hybrid DFT (HSE06) gives the Nb-Y pair (Nb_Hf–Y_Hf) in baddeleyite-type HfO2 (charge +1, spin 1/2, about C1 symmetry, nucleus: O with 2 Hf at 2.14 to 2.16 Å and 1 Y at 2.37 Å, with the most spin) a PAW-sphere p spin population of the atom of 0.640 electrons.
hybrid DFT (HSE06) gives Ca on Al's site next to interstitial Cu in alpha-Al2O3 (R-3c) (charge +1, spin 1/2, about C1 symmetry, nucleus: O with 4 Al at 1.88 to 2.09 Å and 1 Cu at 2.02 Å, 2.02 Å from the atom with the most spin) a PAW-sphere p spin population of the atom of 0.027 electrons.
hybrid DFT (HSE06) gives Mg on Ga's site next to Mg on Ga's site in beta-Ga2O3 (C2/m) (charge +1, spin 3/2, on the Ga site with 6 O at a mean 2.00 Å and the Ga site with 6 O at a mean 2.00 Å, about C1 symmetry, nucleus: O with 3 Ga at 1.89 to 2.01 Å, 4.05 Å from the atom with the most spin) a PAW-sphere p spin population of the atom of 0.259 electrons.
hybrid DFT (HSE06) gives Ga-site Re (Re_Ga) in Ga1 N1 (charge +2, spin 1, about C3v symmetry, nucleus: N with 1 Re at 1.92 Å and 3 Ga at 2.02 to 2.04 Å, 1.92 Å from the atom with the most spin, mean of 3 alike) a PAW-sphere p spin population of the atom of 0.029 electrons.
hybrid DFT (HSE06) predicts that Fe on B's site in BN (F-43m) (charge -1, spin 2, about D2d symmetry, nucleus: N with 4 B at 1.54 to 1.57 Å, 3.99 Å from the atom with the most spin, mean of 8 alike) has a PAW-sphere p spin population of the atom of 0.004 electrons.
hybrid DFT (HSE06) gives Zr-site Pt (Pt_Zr) in m-ZrO2 (charge -1, spin 1/2, about C1 symmetry, nucleus: O with 1 Pt at 2.12 Å and 3 Zr at 2.16 to 2.31 Å, 2.12 Å from the atom with the most spin) (remark: this charge is never the stable one) a PAW-sphere p spin population of the atom of 0.008 electrons.
hybrid DFT (HSE06) predicts that Ge-site Ag (Ag_Ge) in rutile GeO2 (charge -1, spin 1, about D2h symmetry, nucleus: O with 2 Ge at 1.82 to 1.84 Å and 1 Ag at 2.06 Å, 2.06 Å from the atom with the most spin, mean of 4 alike) has a PAW-sphere p spin population of the atom of 0.148 electrons.
hybrid DFT (HSE06) predicts that Si-site Cd (Cd_Si) in beta-Si3N4 (charge 0, spin 1, about Cs symmetry, nucleus: N with 2 Si at 1.73 Å and 1 Cd at 2.10 Å, with the most spin) has a PAW-sphere p spin population of the atom of 0.492 electrons.
hybrid DFT (HSE06) gives Bi on Hf's site in HfSiO4 (I41/amd) (charge 0, spin 1/2, about D2d symmetry, nucleus: O with 1 Si at 1.63 Å, 1 Hf at 2.12 Å and 1 Bi at 2.35 Å, 2.35 Å from the atom with the most spin, mean of 4 alike) a PAW-sphere p spin population of the atom of 0.052 electrons.
hybrid DFT (HSE06) predicts that the Li-N pair (Li_Mg–N_O) in Mg1 O1 (charge 0, spin 1, about C2v symmetry, nucleus: O with 5 Mg at 2.06 to 2.09 Å and 1 Li at 2.16 Å, 2.98 Å from the atom with the most spin, mean of 4 alike) has a PAW-sphere p spin population of the atom of 0.027 electrons.
hybrid DFT (HSE06) gives the Ga-N pair (Ga_Hf–N_O) in ordered Hf0.5Zr0.5O2 (Pc, monoclinic) (polar orthorhombic phase, Hf and Zr in alternate (001) planes, charge -1, spin 1/2, on the O site with 2 Hf and 1 Zr at a mean 2.11 Å, about C1 symmetry, nucleus: N with 1 Ga at 1.95 Å, 1 Hf at 2.22 Å and 1 Zr at 2.25 Å, part of the defect and with the most spin) (remark: this charge is never the stable one) a PAW-sphere p spin population of the atom of 0.546 electrons.
hybrid DFT (HSE06) gives the In-In pair (In_Sn–In_Sn) in cassiterite (SnO2) (charge -1, spin 1/2, about Cs symmetry, nucleus: O with 1 Sn at 2.12 Å and 2 In at 2.21 to 2.25 Å, with the most spin) a PAW-sphere p spin population of the atom of 0.719 electrons.
hybrid DFT (HSE06) gives the Be-Sc pair (Be_Al–Sc_Al) in Al1 N1 (charge 0, spin 1/2, about C1 symmetry, nucleus: N with 4 Al at 1.89 to 1.90 Å, 2.88 Å from the atom with the most spin) a PAW-sphere p spin population of the atom of 0.032 electrons.
hybrid DFT (HSE06) gives the Mg-Li pair (Mg_Si–Li_i) in α-quartz SiO2 (charge 0, spin 1/2, about C1 symmetry, nucleus: O with 2 Si at 1.59 to 1.63 Å, 2.53 Å from the atom with the most spin) a PAW-sphere p spin population of the atom of 0.040 electrons.
hybrid DFT (HSE06) gives Ti-site Ir (Ir_Ti) in rutile TiO2 (charge 0, spin 1/2, about C2h symmetry, nucleus: O with 2 Ti at 1.95 to 1.97 Å and 1 Ir at 1.98 Å, 1.98 Å from the atom with the most spin, mean of 2 alike) a PAW-sphere p spin population of the atom of 0.046 electrons.
hybrid DFT (HSE06) gives Al on La's site next to N on O's site in hexagonal La2O3 (P-3m1) (charge +2, spin 1/2, on the O site with 4 La at a mean 2.39 Å, about C1 symmetry, nucleus: O with 5 La at 2.42 to 2.98 Å, 3.14 Å from the atom with the most spin) a PAW-sphere p spin population of the atom of 0.019 electrons.
hybrid DFT (HSE06) predicts that the N-S pair (N_O–S_O) in O1 Zn1 (charge 0, spin 1/2, about Cs symmetry, nucleus: N with 4 Zn at 1.97 to 1.98 Å, part of the defect and with the most spin) has a PAW-sphere p spin population of the atom of 0.453 electrons.